First-principles data

DFT-r2SCAN run on Sc6Ni16Ge7 (Fm-3m) finished: bulk modulus = 162 GPa
DFT-r2SCAN run on tetragonal FeMnNi4Rh2 (P4mm) finished: bulk modulus = 206 GPa
r2SCAN+rVV10 run on monoclinic CsInS2 (C2/c) finished: density = 4.11 g/cm³, energy above competing phases = -62 meV/atom, cohesive energy = 3.61 eV/atom
DFT-r2SCAN run on tetragonal AsO3ScSr2Zn (P4/nmm) finished: volume = 16.7 Å³/atom
DFT-r2SCAN run on orthorhombic MnSiTi (Pnma) finished: energy of formation = -0.65 eV/atom
r2SCAN+rVV10 run on trigonal Be3Po4Zn (P3m1) finished: bulk modulus = 50 GPa
DFT-r2SCAN run on orthorhombic HfY3Zn10 (Immm) finished: density = 7.15 g/cm³, energy above competing phases = 40 meV/atom, cohesive energy = 2.74 eV/atom, states at Fermi level = 0.59 per eV per atom
r2SCAN+rVV10 run on rhombohedral Ge24MoNaSn6Te32 (R3m) finished: energy of formation = -0.09 eV/atom
r2SCAN+rVV10 run on orthorhombic In5LiRh4 (Cmmm), (100)-oriented surface finished: surface energy = 1.16 J/m2
DFT-r2SCAN run on rhombohedral Mg3Ni5Pt (R-3m), (10-11)-oriented surface finished: surface energy = 1.74 J/m2
DFT-r2SCAN run on orthorhombic In5Sr2Zn3 (Ibam), (120)-oriented surface finished: surface energy = 0.71 J/m2
DFT-r2SCAN run on rhombohedral LiTe2Y (R-3m), (0001)-oriented surface finished: ionization energy = 4.43 eV
DFT-r2SCAN run on tetragonal InN7Y7 (P4/mmm) finished: density = 5.95 g/cm³, energy above competing phases = 24 meV/atom, cohesive energy = 6.12 eV/atom, states at Fermi level = 0.05 per eV per atom
DFT-r2SCAN run on trigonal Ga3Ho6Ni13 (P-3m1) finished: energy of formation = -0.49 eV/atom
DFT-r2SCAN run on tetragonal Ir3Si (I4/mcm), (112)-oriented surface finished: surface energy = 2.72 J/m2
r2SCAN+rVV10 run on OsTeSe (P213) finished: calculated least direct gap = 0.36 eV
DFT-r2SCAN run on BeSiO3 (Ibam) finished: shear modulus = 65 GPa, Young's modulus = 157 GPa
DFT-HSE06 run on monoclinic Hf2N2Te (C2/c) finished: calculated band gap = 1.96 eV
RPBE run on Ni7AlP (Pmmm), (115) surface (remark: relaxed again to a volume 10% larger than its try's) finished: adsorption energy of N by RPBE = -0.08 eV, adsorption energy of O by RPBE = -0.06 eV, adsorption energy of N less that of O by RPBE = -0.02 eV
r2SCAN+U run on monoclinic Ca5Co2O24Se8Tl (C2) finished: volume = 16.5 Å³/atom
DFT-r2SCAN run on KBa7Ir4Ta4O24 (P-43m) (remark: the magnetic order is undecided) finished: largest atomic moment = 0.11 μB, magnetisation = 0.02 T, size of the spin polarisation at Fermi level = 55 %, lead of parallel spins over the best other order = 2.2 meV per magnetic atom
DFT-r2SCAN run on orthorhombic AgAu3Pd2 (Amm2) finished: net moment = 0.00 μB/atom
DFT-r2SCAN run on hexagonal LaMgPd (P-62m) finished: density = 6.21 g/cm³, energy above competing phases = -9 meV/atom, cohesive energy = 3.91 eV/atom, states at Fermi level = 0.72 per eV per atom
DFT-PBEsol run on monoclinic AgAl2O4 (P21/m) finished: net moment = 0.00 μB/atom
r2SCAN+rVV10 run on Sb4Te3 (R-3m) finished: bulk modulus = 34 GPa
r2SCAN+rVV10 run on cubic C3Sc3Y (P213) finished: density = 4.29 g/cm³, energy above competing phases = 45 meV/atom, cohesive energy = 6.30 eV/atom
DFT-r2SCAN run on Lu2(CN2)3 (C2/m) finished: shear modulus = 53 GPa, Young's modulus = 138 GPa
DFT-r2SCAN run on WN (P63/mmc) finished: net moment = 0.00 μB/atom
DFT-r2SCAN run on orthorhombic HfLuN4Ta (Pnma) finished: volume = 11.7 Å³/atom
DFT-r2SCAN run on trigonal BBi18CIn4Zr30 (P31m), (10-10)-oriented surface finished: work function = 4.00 eV
DFT-HSE06 run on tetragonal AlBe3Cu3SiTe8 (P-4) finished: calculated band gap = 1.23 eV
DFT-r2SCAN run on trigonal Li2S8V7 (P-3m1) finished: bulk modulus = 88 GPa